Within HSE, the (100) facet of Rh2SnY [I4/mmm] (6.7 Å thick) is found to have a work function of 3.62 eV. Within r²SCAN, the (110) facet of Al3Fe4Ta [P4/mmm] (10.3 Å thick) (remark: doubtful) is found to have a work function of 4.68 eV. The (110) surface of La2PdZn [P21/m] (10.6 Å film) was studied in HSE, where its work function equals 3.72 eV. Within HSE, the (010) facet of AlTi [Pmma] (5.8 Å thick) is found to have a work function of 4.06 eV. The (001) facet of Co2Sc3Zr2 [C2/m] (14.9 Å thick) was studied in r²SCAN, where its work function equals 2.72 eV. A two-dimensional crystal of Ni2SnTe2 [P6_3/mmc] (1 ML) was studied in DFT-LDA, where its work function equals 5.14 eV. The (110) facet of GaIr2Ti8 [C2/m] (4.1 Å thick) was studied in r²SCAN, where its work function equals 3.44 eV. The (010) facet of Co2NiPd6 [Fmmm] (11.1 Å thick) was studied in GGA-PBEsol, where its work function equals 5.02 eV. The (11-20) facet of CuLa2Si2Zn [P-6m2] (8.3 Å thick) was studied in GGA-PBEsol, where its work function equals 3.52 eV. The (001) facet of AlAuCaMg [C2/m] (22.7 Å thick) was studied in HSE, where its work function equals 3.29 eV. Within r²SCAN, the (110) surface of YScRuAg [P4mm] (4.7 Å film) is found to have a work function of 3.40 eV. The (100) facet of As2CuYb [P4/nmm] (9.7 Å thick) was studied in OFR2, where its work function equals 4.16 eV.